Computed values

P-3m1 Sb2Te(0001) on R3m MoS2(0001) / r²SCAN+rVV10 (remark: this method failed a lab check: work of separation) / W_sep: 0.281 J/m²
C2/m Al2O3(100) on Fd-3m Si(110) / r²SCAN+rVV10 / W_sep: 0.318 J/m² / shortest film–substrate distance: 2.99 Å / interface dipole potential: 0.188 eV
TaSe3 (10-1)/LuPO4 (100) interface / r²SCAN+rVV10 (remark: this method failed a lab check: work of separation) / W_sep: 0.323 J/m²
Nb (110)/CaTiSiO5 (100) interface / r²SCAN+rVV10 (remark: this method failed a lab check: work of separation) / W_sep: 1.89 J/m²
P63/mmc Co(10-10) on Fm-3m MnS(100) / r²SCAN+rVV10 (remark: this method failed a lab check: work of separation) / W_sep: 1.71 J/m²
Ru (0001) bonded to C-terminated WC (0001) / r²SCAN+rVV10 / W_sep: 6.41 J/m² / adhesion work (no more than twice the surface energy of the metal): 6.41 J/m² / contact angle: 12.6 degrees / metal–substrate distance: 1.48 Å
R-3 BaSnF6(10-10) on P63mc CdSe(11-20) / r²SCAN+rVV10 / W_sep: 0.326 J/m² / shortest film–substrate distance: 2.45 Å / interface dipole potential: -0.218 eV
P63/mmc MoS2(0001) on R-3m Sb2Te3(0001) / r²SCAN+rVV10 / W_sep: 0.273 J/m² / shortest film–substrate distance: 3.53 Å / interface dipole potential: 0.150 eV
YB12 (100)/Cu (100) interface / r²SCAN+rVV10 / W_sep: 3.03 J/m² / shortest film–substrate distance: 2.03 Å / Φ(YB12) − Φ(Cu): 0.631 eV
Lu (0001)/Cu (111) interface, coincidence cell 3 / r²SCAN+rVV10 / W_sep: 3.43 J/m² / shortest film–substrate distance: 2.58 Å / Φ(Lu) − Φ(Cu): -1.22 eV
Pm-3m LaPb3(100) on Fd-3m Si(100) / r²SCAN+rVV10 (remark: this method failed a lab check: work of separation) / W_sep: 1.61 J/m²
Sb2Te (0001)/hexagonal ZnS (0001)A [4H polytype] interface / r²SCAN+rVV10 (remark: this method failed a lab check: work of separation) / W_sep: 0.506 J/m²
MoSi2 (110)/Cu (111) interface, coincidence cell 2 / r²SCAN+rVV10 / W_sep: 3.33 J/m² / shortest film–substrate distance: 2.55 Å / Φ(MoSi2) − Φ(Cu): -0.807 eV
CrB (010)/TiN (100) interface, coincidence cell 2 / r²SCAN+rVV10 / W_sep: 2.51 J/m² / shortest film–substrate distance: 2.12 Å / Φ(CrB) − Φ(TiN): 1.21 eV
Na (110)/V3S (101) interface, coincidence cell 3 / r²SCAN+rVV10 / W_sep: 1.18 J/m² / shortest film–substrate distance: 2.78 Å / Φ(Na) − Φ(V3S): -1.31 eV
BiF3 (100)/cubic GeTe (111) interface / r²SCAN+rVV10 / W_sep: 0.461 J/m² / shortest film–substrate distance: 2.32 Å / interface dipole potential: -0.615 eV
AlInAs2 (100) [zincblende (110)]/InGaAs2 (100) [zincblende (110)] interface / r²SCAN+rVV10 / W_sep: 1.72 J/m² / shortest film–substrate distance: 2.46 Å / interface dipole potential: -0.0314 eV
MgI2 (0001)/hexagonal MoTe2 (0001) interface / r²SCAN+rVV10 / W_sep: 0.222 J/m² / shortest film–substrate distance: 3.99 Å / interface dipole potential: -0.135 eV
P-4m2 InGaSb2(100) [zincblende (110)] on Pm-3m LaAlO3(110) / r²SCAN+rVV10 / W_sep: 0.816 J/m² / shortest film–substrate distance: 1.89 Å / interface dipole potential: 0.526 eV
Ti5Si4 (100)/TiO2 (110) [P4_2/mnm] interface / r²SCAN+rVV10 (remark: this method failed a lab check: work of separation) / W_sep: 2.31 J/m²
Ag (001) bonded to N-terminated Ta2N (0001) / r²SCAN+rVV10 / W_sep: 1.35 J/m² / adhesion work (no more than twice the surface energy of the metal): 1.35 J/m² / contact angle: 87.4 degrees / metal–substrate distance: 1.95 Å
NaI (100)/AgInTe2 (001) interface, coincidence cell 2 / r²SCAN+rVV10 / W_sep: 0.166 J/m² / shortest film–substrate distance: 3.25 Å / interface dipole potential: -0.203 eV
WO3 (001)/Ta3N5 (110) interface / r²SCAN+rVV10 / W_sep: 0.670 J/m² / shortest film–substrate distance: 2.15 Å / interface dipole potential: 0.431 eV
Im-3m V(110) on Ibam SiS2(110) / r²SCAN+rVV10 (remark: this method failed a lab check: work of separation) / W_sep: 2.25 J/m²